| Crystal | Case | Functional | Remark | log10 of the net turnover frequency in s⁻¹ at 150 °C, neglecting competing reactions | log10 of the net turnover frequency in s⁻¹ at 250 °C, neglecting competing reactions | log10 of the net turnover frequency in s⁻¹ at 350 °C, neglecting competing reactions |
|---|---|---|---|---|---|---|
| amorphous HfO2 with 6.7 OH per nm² | reaction O-[C8H11O2Si]* + HfCp(NMe2)3 → O-Hf(C5H5)(NMe2)2* + [C8H11O2Si]NMe2* (HfCp(NMe2)3 = (cyclopentadienyl)tris(dimethylamido)hafnium) at a full inhibitor layer of trimethoxy(phenyl)silane (bound by SiPh(OMe)3 + H* → SiC8H11O2* + CH4O; 2.5 per nm²), less one molecule per cell,, 1.19 nm² cell, gas at 10 Pa | transition-state theory on rev-vdW-DF2//r²SCAN+rVV10 | not checked against measurements; a spectator ligand has slipped on or left its metal; an unconfirmed saddle; one patch of a glass that a learned potential made; other bonds change too; the product can fall back, so it assumes a further step that takes 1 s; the reference layer relaxed to a lower form; with estimated vibrations | -28.4 | -26.4 | -25.0 |